Computed values

Task: estimate the r2SCAN result for BaCoSi$_{2}$ [Pmmn].
Answer: length of lattice vector a 3.882 Å, b-axis lattice constant 6.441 Å and unit-cell edge length c 6.468 Å

Q: What does r2SCAN give for the (010) surface of Sr2Pb [Pnma] (10.9 Å film) (remark: doubtful)?
A: The vacuum work function is 2.8 eV.